{"formula": "GdS2", "sg": "P21/c", "case": "(001) surface, 3.9 Å film", "xc": "DFT-r2SCAN", "specific surface energy [J/m^2]": 0.48}
{"formula": "Ba2Zn", "sg": "I4/mcm, No. 140", "case": "(101) slab, 8.2 Å film", "xc": "DFT-r2SCAN", "avg. NN distance r_NN [angstrom]": 3.445, "geometric slab thickness excluding atomic radii [angstrom]": 6.267, "closest atom–atom distance [angstrom]": 3.385}
{"formula": "Mg2Th", "sg": "Fd-3m, No. 227", "case": "neutral Th on the Mg site, 24-atom cell, Mg-rich", "xc": "PET-OMat-S (machine-learned potential)", "E_form [eV]": 0.69}
{"formula": "HCoOCl", "sg": "P63mc", "case": "Fe substituting for Co, 5.56% Fe", "xc": "r2SCAN+rVV10", "net spin magnetisation per cell [μB]": 55, "maximum spin magnetic moment on a single atom [μB]": 3.611}
{"formula": "CdHg2SeTe2", "sg": "I-4m2, No. 119", "case": "neutral Te vacancy, 30-atom cell", "xc": "DFT-r2SCAN", "calculated largest gap near E_F [eV]": 0.638, "calculated HOMO-LUMO energy gap ΔE_HL [eV]": 0.638}
{"formula": "Zr4RhGa", "sg": "I422", "xc": "DFT-r2SCAN", "DOS within ~0.4 eV of E_F [states/eV per atom]": 0.947}
{"formula": "ilmenite-type ZnSnO3", "sg": "R-3", "case": "Mg substituting for Sn, 1 in 8", "xc": "DFT-r2SCAN", "net spin magnetisation per cell [μB]": 2, "maximum spin magnetic moment on a single atom [μB]": 0.205}
{"formula": "Na4LiI5", "sg": "Immm, No. 71", "case": "neutral Li vacancy, 50-atom cell", "xc": "r2SCAN+D3(BJ)-ATM", "calculated largest gap near E_F [eV]": 4.619, "calculated HOMO-LUMO energy gap ΔE_HL [eV]": 0.000}
{"formula": "SrPdSn", "sg": "P-62m, No. 189", "xc": "r2SCAN+SOC", "DOS within ~0.4 eV of E_F [states/eV per atom]": 0.437}
{"formula": "HgSnS", "sg": "P3m1", "xc": "DFT-PBEsol", "remark": "doubtful: it relaxed to a cell whose proportions differ from the given one's by over 8%", "Voigt–Reuss–Hill shear modulus [GPa]": 10.78, "VRH Young's modulus [GPa]": 28.60, "elastic constant C11 [GPa]": 45.05, "elastic constant C12 [GPa]": 11.81, "elastic constant C13 [GPa]": 24.74, "elastic constant C33 [GPa]": 35.80}
{"formula": "cadmium monosulfide", "sg": "R3m, No. 160", "case": "(11-20) slab, 6.2 Å film", "xc": "DFT-HSE06", "calculated energy band gap [eV]": 2.84, "expt.": "bulk CdS (phase not stated): band gap 2.42 eV (direct, bulk)"}
{"formula": "Pd3AuBi2Sb6", "sg": "R-3, No. 148", "case": "neutral Bi vacancy, 48-atom cell", "xc": "optB88-vdW", "DOS within ~0.4 eV of E_F [states/eV per atom]": 0.423}
{"formula": "Mg2LaZnP3", "sg": "P63/mmc, No. 194", "case": "As at the P position (3-fold site), 1 in 18", "xc": "HISS", "calculated largest gap near E_F [eV]": 1.341, "calculated HOMO-LUMO energy gap ΔE_HL [eV]": 1.341}
{"formula": "RbTlO", "sg": "C2/m", "case": "(110) surface, 10.6 Å film", "xc": "WC", "electron affinity (EA) [eV]": 1.17}
{"formula": "TiMoS4", "sg": "Cm", "case": "sheet, 1 layer", "xc": "BEEF-vdW", "ΔH_f [eV atom⁻¹]": -0.97}
{"formula": "Sc4Ga2CN", "sg": "P-3m1", "case": "neutral H interstitial, 32-atom cell, from the pure elements", "xc": "DFT-PBEsol", "E_form [eV]": -0.59}
{"formula": "CaCuSn", "sg": "Pnma, No. 62", "case": "As at the Sn position, 1 in 8", "xc": "DFT-PBEsol", "DOS within ~0.4 eV of E_F [states/eV per atom]": 0.401}
{"formula": "In3S4", "sg": "P-1, No. 2", "case": "P at the S position (5-fold site), 1 in 20", "xc": "DFT-PBEsol", "DOS within ~0.4 eV of E_F [states/eV per atom]": 0.195}
{"formula": "Sr2Ir3CuGa4", "sg": "P-4m2, No. 115", "case": "neutral B interstitial, 30-atom cell, from the pure elements", "xc": "PET-MAD-S 1.6 (machine-learned potential)", "E_form [eV]": 0.70}
{"formula": "Pd5Sn", "sg": "C2/m", "case": "(110) surface, 10.8 Å film", "xc": "HSE12", "electron work function [eV]": 4.79}
{"formula": "Pt7Cu", "sg": "Fm-3m, No. 225", "xc": "DFT (LDA)", "DOS within ~0.4 eV of E_F [states/eV per atom]": 1.195}
{"formula": "Zr4C2SbAs", "sg": "P-6m2, No. 187", "xc": "r2SCAN-L", "DOS within ~0.4 eV of E_F [states/eV per atom]": 0.470}
{"formula": "TaMo2CrN2", "sg": "P4mm, No. 99", "case": "C at the N position (next to 4 Cr, 1 Mo and 1 Ta), 1 in 8", "xc": "r2SCAN+rVV10", "substitution energy E_sub [eV]": 1.62}
{"formula": "Li2PbSnS2Se2", "sg": "C2", "case": "O substituting for S, 1 in 8", "xc": "DFT-HSE06", "calculated largest gap near E_F [eV]": 2.488, "calculated HOMO-LUMO energy gap ΔE_HL [eV]": 2.488}
{"formula": "Ti2InN", "sg": "R3m, No. 160", "case": "(11-20) slab, 6.1 Å film", "xc": "HISS", "remark": "doubtful: it includes the strain energy of another functional's geometry", "specific surface energy [J/m^2]": 1.82}
{"formula": "Sc4As3Te", "sg": "Cmmm", "case": "P substituting for Te, 1 in 4", "xc": "OFR2", "remark": "doubtful: it includes the strain energy of another functional's geometry", "substitution energy E_sub [eV]": -0.66}
{"formula": "Ca2Pd7GaP3", "sg": "I-4m2, No. 119", "case": "neutral Pd vacancy (site 3 of 4), 26-atom cell", "xc": "WC", "DOS within ~0.4 eV of E_F [states/eV per atom]": 0.395}
{"formula": "C14 TaCo2", "sg": "P63/mmc, No. 194", "case": "As at the Co position (site 2 of 2), 1 in 24", "xc": "HISS", "DOS within ~0.4 eV of E_F [states/eV per atom]": 0.354, "near-E_F spin polarization [%]": 22.12, "net spin magnetisation per cell [μB]": 51.3, "maximum spin magnetic moment on a single atom [μB]": 2.228}
{"formula": "Pt4Cu3Sn", "sg": "I4/mmm, No. 139", "case": "(100) slab, 8.0 Å film", "xc": "DFT-HSE06", "remark": "doubtful: it includes the strain energy of another functional's geometry", "specific surface energy [J/m^2]": 1.68}
{"formula": "SrLaAuGe", "sg": "F-43m", "case": "(110) surface, 5.3 Å film", "xc": "DFT-HSE06", "calculated energy band gap [eV]": 0.59}
{"formula": "PdTl2F6", "sg": "P-3m1, No. 164", "case": "(10-11) slab, 10.4 Å film", "xc": "DFT-HSE06", "avg. NN distance r_NN [angstrom]": 2.134, "geometric slab thickness excluding atomic radii [angstrom]": 9.728, "closest atom–atom distance [angstrom]": 1.894}
{"formula": "La2PdNi3As4", "sg": "P-4m2, No. 115", "case": "neutral As on the Ni site (4-fold site), 30-atom cell", "xc": "DFT-HSE06", "DOS within ~0.4 eV of E_F [states/eV per atom]": 0.290}